{"compound": "4H-carborundum", "space_group": "P63mc, #186", "system": "scandium at the silicon position complexed with magnesium at the silicon position, 4H polytype, charge 0, spin 3/2, on the hexagonal site of Si and the quasi-cubic site of Si, about Cs symmetry, nucleus: Si with 4 C at 1.82 to 1.88 Å, 3.95 Å from the atom with the most spin, mean of 2 alike", "method": "HSE06 hybrid DFT", "remark": "the ground state is unsure; the isotropic part lacks core polarization", "smallest-magnitude principal value of the ²⁹Si hyperfine tensor [MHz]": 7.99, "²⁹Si hyperfine parameter A2 (principal values ordered by magnitude) [MHz]": 9.45, "largest-magnitude principal component of A(²⁹Si) [MHz]": 9.92}